| crystal | system | method | hole mass (harmonic mean over directions) [m_e] |
|---|---|---|---|
| 3R-MoSSe | two-dimensional crystal, 2 layers | LDA | 0.974 |